Calculated properties

## Mg2Pt9Pd in P4/mmm
PET-OMat-S (machine-learned potential) results
elastic constant C44: 85.98 GPa
Poisson's ratio (Hill average): 0.341
longitudinal speed of sound in a polycrystal: 4.075 km/s
transverse speed of sound in a polycrystal: 2.000 km/s
elastic Debye temperature: 268.2 K

## FeCo₉Pt₂ in P3m1, #156
PET-OMat-S (machine-learned potential) results
elastic constant C44: 74.18 GPa
Poisson's ratio (Hill average): 0.266
longitudinal speed of sound in a polycrystal: 5.036 km/s
transverse speed of sound in a polycrystal: 2.843 km/s
elastic Debye temperature: 412.4 K